DFT results

## clean (0001) facet of Ru, MoCl5 adsorbed on a full inhibitor layer of bis(dimethylamino)dimethylsilane (bound by SiMe2(NMe2)2 → SiC6H17N2* + ½ H2; 1.9 per nm²), 1.57 nm² cell, gas at 10 Pa
transition-state theory on rev-vdW-DF2//r2SCAN+rVV10 results
remark: not checked against measurements; the adsorbed precursor is ionized, so this holds only at about one per cell; with estimated vibrations
log10 of the equilibrium fractional coverage of the molecular (non-dissociated) precursor state at 400 °C, ignoring its reactions: -0.4